First-principles data

Crystal & Space group & Case & Method & Remark & Result \\
\hline
CH$_{3}$O on the (0001) face of ruthenium precovered by N,N′-dimethylacetamidinate at 3.1 per nm² & - & 1.59 nm² cell, Me-amd: N,N'-dimethylacetamidinate & rev-vdW-DF2 & this method missed its lab check on clean surfaces; the clean surface's cell may differ in width & change in adsorbate binding energy from the clean surface (positive = weakened, negative = strengthened) 0.73 eV \\
AlClI$_{2}$ adsorbed on Al/Cu-terminated θ-CuAl$_{2}$(101) & - & - & detailed balance with unit sticking on optB88-vdW//rev-vdW-DF2 & the same calculation in rev-vdW-DF2 missed its lab check on binding energies; some starts fell apart, so it may be short-lived & log10 of the thermal desorption rate constant k$_{des}$ in s⁻¹ at 200 °C -2.5; log10 of the thermal desorption rate constant k$_{des}$ in s⁻¹ at 300 °C 0.8; log10 of the thermal desorption rate constant k$_{des}$ in s⁻¹ at 400 °C 3.2 \\
A-type lanthanum sesquioxide & - & $\mathrm{Si_{La}}$-$\mathrm{O_{i}}$ pair, charge +2, spin 1/2, about Cs symmetry, nucleus: La with 7 O at 2.34 to 2.77 Å, 4.77 Å from the atom with the most spin & r²SCAN on HSE06 geometries & the isotropic part lacks core polarization & A$_{iso}$(¹³⁹La) 6.10 MHz; ¹³⁹La dipolar hyperfine term A$_{dip}$ (A∥ = A$_{iso}$ + 2A_dip) 1.23 MHz \\
4H-SiC & P63mc & B on C's site next to Si on C's site, in its lowest form at each charge & DD-r²SCAN & not checked against measurements & lowest principal value of the force dipole tensor at defect charge q = -1, Fermi level at the top of the valence band (positive when it dilates the crystal) 28.1 eV; elastic dipole P$_{mid}$ (intermediate eigenvalue, positive for outward expansion of the crystal), charge -1, E$_{F}$ = VBM 29.5 eV; highest elastic dipole principal value for the defect with charge -1, Fermi level at the top of the valence band (expansion positive) 34.1 eV \\